First-principles data

[r2SCAN+rVV10] LaCl₃(10-10) slab, reaction La(hfac)3* → La vacancy + La(hfac)3(g) at a top La atom (originally bonded to 8 Cl), 1.96 nm² cell (remark: not checked against measurements; a state may be metastable): etch product desorption energy = 3.94 eV
[ωB97M-V//r2SCAN+rVV10] fluorinated α-Al2O3(0001), with 15.3 F per nm², reaction Al(CH3CN)* + 3 F* → Al vacancy + AlF3(CH3CN)(g) at a top Al atom (originally bonded to 3 O and 3 F), 1.37 nm² cell (remark: not checked against measurements; a state may be metastable): etch product desorption energy = 2.19 eV
[rev-vdW-DF2//r2SCAN+rVV10] clean In₂O₃(111) slab with the bixbyite structure, reaction InCl3(py)* + 3 H* (on O) → In vacancy holding 3 H + InCl3(py)(g) (py = pyridine) at a top In atom (originally bonded to 5 O), 1.78 nm² cell (remark: not checked against measurements; a state may be metastable; the last uptake includes an O atom's return to its site): etch product desorption energy = 2.21 eV
[ωB97M-V//r2SCAN+rVV10] amorphous HfO₂ with 6.7 F/nm², reaction HfBr2* + 2 F* → Hf vacancy + HfF2Br2(g) at a top Hf atom (originally bonded to 5 F and 1 O), 1.19 nm² cell (remark: not checked against measurements; a state may be metastable; one patch of a glass that a learned potential made; the surface is metastable, as it has a lower form): etch product desorption energy = 4.53 eV